a-Al2O3 (7.2 OH/nm²), O atom (bonded to H and C, and to Al of the surface) of intact adsorbed BuOH, coverage 0.90 per nm² | PBEsol ΔSCF on r2SCAN+rVV10 geometries (remark: one small patch, and a learned potential made the glass; the surface is metastable, as it has a lower form) | O 1s BE (vs. E_vac of the adsorbate-free surface, one-point calibration to experiment) 539.45 eV | ΔE_B(O 1s) relative to the substrate line 3.41 eV
α-cristobalite SiO2(101) with 4.9 single silanols per nm², surface O atom (bonded to Si, and to Al of the adsorbate; 0.4 Å below the adsorbate-free surface's top heavy atom) beside the adsorbed product of the step O-AlCl2* + NH3 → O-AlCl(NH2)* + HCl (earlier: AlCl3 monomer binds at O-H and loses Cl as HCl), coverage 0.61 per nm² | r2SCAN ΔSCF on r2SCAN+rVV10 geometries (remark: its lab check passed, but had no case like this; the product may have lower forms) | O 1s BE (vs. E_vac of the adsorbate-free surface, one-point calibration to experiment) 537.04 eV | ΔE_B(O 1s) relative to the substrate line -0.93 eV | O 1s BE shift from the substrate line (initial-state part only) -0.87 eV | final-state term of ΔE_B(O 1s) relative to the substrate peak -0.06 eV